Formula & Case & Method & Remark & Result \\
\hline
I substituting for one Al atom at a depth of 4.7 Å in Al(111) & - & RPBE on rescaled rev-vdW-DF2 geometries & the same calculation in rev-vdW-DF2 missed its lab check on pure metals & substitution energy (I taken from gaseous HI minus ½ H2, Al returned to solid Al) 2.91 eV \\
substitutional O at a top-layer Si site of the Si-terminated C54-TiSi$_{2}$(111) surface & cell edges a₀ < b₀ < c₀, O sits off the site in the optimized structure & BEEF-vdW on rescaled rev-vdW-DF2 geometries & the same calculation in rev-vdW-DF2 missed its lab check on pure metals; the clean surface is partly reconstructed & substitution energy (O taken from gaseous H2O minus H2, Si returned to solid Si) -0.80 eV; segregation energy (from the like site 4.4 Å deep, negative if this site is favored) -2.68 eV \\
Ti in place of one Si atom 0.6 Å below the Si-terminated hexagonal MoSi2(10-11) surface & - & r²SCAN+rVV10 on rescaled rev-vdW-DF2 geometries & the same calculation in rev-vdW-DF2 missed its lab check on pure metals & substitution energy (Ti taken from solid Ti, Si returned to solid Si) -0.08 eV; segregation energy (from the like site 4.5 Å deep, negative if this site is favored) -0.59 eV \\
Rh on W's site in amorphous WSi2 & mean over sites & RPBE on r²SCAN geometries & not checked against measurements; a learned potential made the glass & substitution energy (against bulk Rh and bulk W) -0.88 eV \\
substitutional Sn on the W site in amorphous WN & unweighted average over sites & PBEsol on r²SCAN geometries & not checked against measurements; a learned potential made the glass & substitution energy (against bulk Sn and bulk W) 2.48 eV \\
substitutional Zn at a top-layer Al site of the Al/Co-terminated CoAl(110) surface & - & rev-vdW-DF2 & this method missed its lab check on pure metals & substitution energy (Zn taken from solid Zn, Al returned to solid Al) 0.97 eV; segregation energy (from the like site 4.1 Å deep, negative if this site is favored) -0.24 eV \\
single As-for-Si substitution in the terminating Si plane of Mo$_{3}$Si(110) & - & RPBE on rescaled rev-vdW-DF2 geometries & the same calculation in rev-vdW-DF2 missed its lab check on pure metals & substitution energy (As taken from gaseous AsH3 minus 3/2 H2, Si returned to solid Si) -1.02 eV; segregation energy (from the like site 3.2 Å deep, negative if this site is favored) -1.82 eV \\
substitutional Al on the Ru site in amorphous Ru$_{50}$Ti$_{50}$ & unweighted average over sites & PBEsol on r²SCAN geometries & not checked against measurements; a learned potential made the glass & substitution energy (against bulk Al and bulk Ru) -0.43 eV \\
Ta substituting for one Rh atom at a depth of 4.0 Å in Rh(110) & - & rev-vdW-DF2 & this method missed its lab check on pure metals & substitution energy (Ta taken from solid Ta, Rh returned to solid Rh) -2.23 eV; segregation energy (from the like site 5.2 Å deep, negative if this site is favored) -0.11 eV \\
Mo-substituted W(110) (one host atom replaced in the top layer) & - & rev-vdW-DF2 & this method missed its lab check on pure metals & substitution energy (Mo taken from solid Mo, W returned to solid W) -0.18 eV; segregation energy (from the like site 4.4 Å deep, negative if this site is favored) -0.15 eV \\
single As-for-Sc substitution in the terminating Sc plane of ScSi(010) & axes c < a < b, As relaxes off the site & r²SCAN+rVV10 on rescaled rev-vdW-DF2 geometries & the same calculation in rev-vdW-DF2 missed its lab check on pure metals; metastable, as the impurity lies over 1 eV lower away from the site & substitution energy (As taken from gaseous AsH3 minus 3/2 H2, Sc returned to solid Sc) 1.17 eV; segregation energy (from the like site 4.8 Å deep, negative if this site is favored) -1.36 eV \\
substitutional S at the Ru site 2.2 Å below the Ru/Si-terminated (110) surface of CsCl-type RuSi & - & r²SCAN+rVV10 on rescaled rev-vdW-DF2 geometries & the same calculation in rev-vdW-DF2 missed its lab check on pure metals; metastable, as the impurity lies over 1 eV lower away from the site & substitution energy (S taken from gaseous H2S minus H2, Ru returned to solid Ru) 4.43 eV; segregation energy (from the like site 4.2 Å deep, negative if this site is favored) -0.36 eV \\
one Zn atom filling a single Al vacancy 2.1 Å beneath the Al/Ni-terminated (110) facet of NiAl & - & rev-vdW-DF2 & this method missed its lab check on pure metals & substitution energy (Zn taken from solid Zn, Al returned to solid Al) 0.88 eV; segregation energy (from the like site 4.2 Å deep, negative if this site is favored) 0.10 eV \\
one Hf atom filling a single Al vacancy 4.9 Å beneath the Al/Sc-terminated (111) facet of Al$_{3}$Sc & - & rev-vdW-DF2 & this method missed its lab check on pure metals & substitution energy (Hf taken from solid Hf, Al returned to solid Al) 1.18 eV \\
tantalum incorporated at one Si lattice site 0.4 Å beneath the NbSi$_{2}$(10$\bar{1}$2) surface (Si-terminated) & - & RPBE on rescaled rev-vdW-DF2 geometries & the same calculation in rev-vdW-DF2 missed its lab check on pure metals & substitution energy (Ta taken from solid Ta, Si returned to solid Si) 1.93 eV; segregation energy (from the like site 4.1 Å deep, negative if this site is favored) 0.15 eV \\
Sn on Ta's site in amorphous Ta2N & mean over sites & PBEsol on r²SCAN geometries & not checked against measurements; a learned potential made the glass & substitution energy (against bulk Sn and bulk Ta) 2.23 eV \\